| formula | theory | relative contribution of acoustic modes to the resistivity of holes, to the nearest 5% [%] | hole transport lifetime τtr [fs] | hole mobility parallel to the c axis of a uniaxial crystal [cm²/Vs] | mobility of holes along the most favourable axis, computed using full matrix elements [cm²/Vs] | p-type Seebeck coefficient magnitude predicted by that model for 10¹⁸ carriers/cm³ [μV/K] | valence-band DOS mass m*_DOS based on HSE06 band energies [m0] |
|---|---|---|---|---|---|---|---|
| β-indium(II) selenide | PBEsol, with HSE06's band energies | 5 | 26 | 280 | 280 | 400 | 0.65 |